rev-vdW-DF2 on r²SCAN+rVV10 geometries predicts that single F atom, free-standing graphene, 21.8° tilt grain boundary of 5- and 7-rings (remark: r2SCAN+rVV10 missed the one such barrier measured; bonds of the sheet break open; partly strain, at r2SCAN+rVV10's lattice constant) has an E(TS) − E(sheet) − E(free atom) for passage through the sheet of 2.68 eV, an energy relative to ½ F₂ at the transition state for passing through of 3.86 eV and a relative energy of the penetration transition state, pristine-sheet adatom reference of 4.57 eV.

r²SCAN+rVV10 gives one Mg atom on a perfect GaS monolayer without a substrate (remark: this method missed its lab check; the highest hop lies on one face, not in the crossing) a saddle-point energy for passing through, measured from the free-atom limit of 1.13 eV and a ΔETS for passing through the sheet (ref. bulk Mg) of 2.94 eV.

RPBE on r²SCAN+rVV10 geometries gives single Hf atom on S-deficient freestanding monolayer 1T-TiS₂, with a closest pair of S atoms removed from the top and bottom surfaces (remark: the same calculation in r2SCAN+rVV10 missed its lab check; the empty opening is metastable) a saddle-point energy for passing through, measured from the free-atom limit of -5.08 eV and an energy at the through-sheet saddle point with respect to an adatom on the defect-free sheet of 0.92 eV.

HSE06+rVV10 on r²SCAN+rVV10 geometries gives single Nb atom on S-deficient freestanding monolayer 1T-PtS₂, with a closest pair of S atoms removed from the top and bottom surfaces (remark: the same calculation in r2SCAN+rVV10 missed its lab check; may not be converged; the empty opening is metastable) a saddle-point energy for passing through, measured from the free-atom limit of -5.44 eV.

HSE06-D3(BJ) on r²SCAN+rVV10 geometries gives one Cl atom on defective freestanding ML 1H-WS₂ (single S vacancy in the top plane) (remark: r2SCAN+rVV10 missed the one such barrier measured; bonds of the sheet break open; partly strain, at r2SCAN+rVV10's lattice constant) an E(TS) − E(sheet) − E(free atom) for passage through the sheet of 5.01 eV, an energy relative to ½ Cl₂ at the transition state for passing through of 6.33 eV and a relative energy of the penetration transition state, pristine-sheet adatom reference of 5.78 eV.

r²SCAN+rVV10 gives one Cl atom on free-standing monolayer h-BN with a six-atom hole (one ring) whose 6 rim atoms each carry one H (remark: not checked against measurements; roughly relaxed, and needn't be a minimum or a saddle) an energy relative to the gas-phase atom at the neck of the widest pore of 1.31 eV.